At the PBEsol level, cubic BCRh6Y2 [No. 225] shows a frequency of the lowest Γ-point optical mode (negative values denote imaginary frequencies) of 102.8 cm-1.

At the r2SCAN level, orthorhombic ordered In0.75Al0.25P0.25As0.75 [No. 25] (at a pressure of 2 GPa) shows a frequency of the lowest Γ-point optical mode (negative values denote imaginary frequencies) of 46.45 cm-1.